Calculated properties

clean Rh(111), surface Rh atom (bonded to 9 Rh, and to N of the adsorbate; 0.1 Å above the adsorbate-free surface's top heavy atom; one of 3 alike) beside intact adsorbed N2O, surface coverage 1.01 nm⁻² by PBEsol ΔSCF on r2SCAN+rVV10 geometries (remark: at best metastable, as a reacted form is lower) -> Rh 3d5/2 core-electron binding energy (CEBE) from E_F on a scale anchored to one measured line 307.03 eV, rhodium 3d5/2 core-electron binding energy shift (ΔCEBE) from the same level in the substrate -0.19 eV